[ωB97M-V/C-PCM//B3LYP-D4] the aqueous cleavage of the Ti-N bond of Ti(NH2)3-NHTi(NH2)3 (a cluster model of a nitrogen-rich nitride of Ti) by HF2⁻, 3 further explicit waters, etchant at 1 mol/L, a path on which the metal first binds the new group (remark: this method missed its lab check; no saddle was found, so a constrained structure stands in for it; includes the metal's uptake of water; the metal may hold too few waters; forms with a further bridge, which can be much lower, were left out): ΔG(isolated reactants → transition state 2) for cleavage of the Ti–N bond at 25 °C = -306.7 kJ/mol
[LC-ωPBE-D3(BJ)/SMD//B3LYP-D4] aqueous cleavage of the Si-O bond of Si(CH3)2-O in the ring Si(CH3)2O(SiH2O) (a cluster model of a low-k organosilicate) by H3PO4, 3 additional explicit H₂O, etchant at 1 mol L⁻¹, associative reaction path (remark: this method missed its lab check; in ωB97M-V/SMD it lies below a neighboring minimum, so is no barrier from that side): free energy of the second transition state (2 hydrogen transfers) with respect to the isolated reactants at 25 °C = 36.1 kJ/mol
[ωB97M-V/C-PCM//B3LYP-D4] Zr-O bond scission in ZrF3-OSi(OH)3 (Zr silicate cluster model) by aqueous HF in the presence of H3O⁺, extra explicit H2O: 3, etchant: 1 mol/L, preassociated, pathway: metal binds incoming ligand first (remark: this method missed its lab check; in ωB97M-V/SMD it lies below a neighboring minimum, so is no barrier from that side; includes the metal's uptake of water; the metal may hold too few waters; forms with a further bridge, which can be much lower, were left out): relative free energy of the second transition structure (H transfer) at 25 °C, with the sum of the isolated reactants set to zero = -51.4 kJ/mol
[ωB97M-V/C-PCM//B3LYP-D4] Si–O bond-breaking reaction of the HF2⁻ anion with the silylated oxide or low-κ film model cluster Si(CH2Cl)(CH3)2-OSiH3 in water, 3 additional explicit H₂O, etchant at 1 mol L⁻¹, associative reaction path (remark: this method missed its lab check; in ωB97M-V/SMD it lies below a neighboring minimum, so is no barrier from that side): Gibbs free energy of TS2 (Si–O bond cleavage with H transfer) relative to the separated reactants at 25 °C = 75.1 kJ/mol
[ωB97M-V/C-PCM//B3LYP-D4] the aqueous cleavage of the Si-Sb bond of SiH2(OH)-SbH2 (a cluster model of antimony-doped silicon) by acid hydrolysis with H3O⁺, 3 further explicit waters, etchant at 1 mol/L, associative path (remark: this method missed its lab check; no saddle was found, so a constrained structure stands in for it; probably too high, as the hydronium must stay beside the bond): ΔG(separated reactants → transition state 2) for forming the Si–O bond at 25 °C = 125.9 kJ/mol
[ωB97M-V/C-PCM//B3LYP-D4] water-induced Ge–N bond breaking at an oxidized germanium nitride surface under aqueous conditions (cluster model: GeF3-NHGe(OH)3), extra explicit H2O: 3, medium: pure water, mechanism: associative (remark: this method missed its lab check; in ωB97M-V/SMD it lies below a neighboring minimum, so is no barrier from that side): relative free energy of the second transition structure (H transfer) at 25 °C, with the sum of the isolated reactants set to zero = -23.4 kJ/mol
[PBE0-D3(BJ)/SMD//B3LYP-D4] aqueous cleavage of the Hf-N bond of Hf(NH2)3-NHHf(NH2)3 (a cluster model of a nitrogen-rich nitride of Hf) by HF2⁻, 1 M etchant, 3 more waters treated explicitly, bond from the metal to the incoming group forms first (remark: this method missed its lab check; includes the metal's uptake of water; the metal may hold too few waters; forms with a further bridge, which can be much lower, were left out): relative free energy of the second transition structure (H transfer) at 25 °C, with the sum of the isolated reactants set to zero = -358.7 kJ/mol, TS3 free energy referenced to the free reactants (Hf-F bond making, 25 °C) = -328.7 kJ/mol
[LC-ωPBE-D3(BJ)/SMD//B3LYP-D4] the aqueous cleavage of the Ga-N bond of GaCl2(H2O)-NH2 (a cluster model of GaN) by HCl, 3 further explicit waters, etchant at 1 mol/L, its parts already together, a path on which the metal first binds the new group (remark: this method missed its lab check; includes the metal's uptake of water; the metal may hold too few waters): Gibbs free energy of TS2 (Ga–N bond cleavage with H transfer) relative to the separated reactants at 25 °C = 34.2 kJ/mol
[r2SCAN-D4/SMD//B3LYP-D4] Si-Si bond cleavage in SiH(SiH3)2-SiH3 (a cluster model of silicon) by OH⁻ in aqueous solution, 3 additional explicit H₂O, etchant at 1 mol L⁻¹, associative reaction path (remark: this method missed its lab check): ΔG‡ of TS2 (Si–Si scission, 25 °C) measured from the separated reactants = 58.8 kJ/mol
[ωB97M-V/C-PCM//B3LYP-D4] HF2⁻-induced rupture of the Si–Si bond in the model SiGeSn cluster Si(SiH3)(SnH3)(OH)-SiH3 in water, 3 additional explicit H₂O, etchant at 1 mol L⁻¹, associative reaction path (remark: this method missed its lab check; no saddle was found, so a constrained structure stands in for it): ΔG‡ of TS2 (Si–Si scission, 25 °C) measured from the separated reactants = 69.5 kJ/mol
[DLPNO-CCSD(T)/CBS//B3LYP-D4 plus ωB97M-V/SMD solvation] H3O⁺-assisted hydrolysis of Al(OH)2(H2O)–PH2 (a cluster mimicking AlP) at the Al–P bond in water, hydrolytic pathway, 1 M etchant, 3 added explicit waters (remark: this method missed its lab check; in ωB97M-V/SMD it lies below a neighboring minimum, so is no barrier from that side; includes the metal's uptake of water; the metal may hold too few waters): ΔG(isolated reactants → transition state 2) for cleavage of the Al–P bond at 25 °C = -61.3 kJ/mol
[ωB97M-V/C-PCM//B3LYP-D4] cleavage of the Hf–O bond by H3PO4 in water for the Hf(OH)F2-OHf(OH)3 cluster model of HfO2, 1 M etchant, 3 more waters treated explicitly, bond from the metal to the incoming group forms first (remark: this method missed its lab check; in ωB97M-V/SMD it lies below a neighboring minimum, so is no barrier from that side; includes the metal's uptake of water; the metal may hold too few waters; forms with a further bridge, which can be much lower, were left out): relative free energy of the second transition structure (H transfer) at 25 °C, with the sum of the isolated reactants set to zero = -149.4 kJ/mol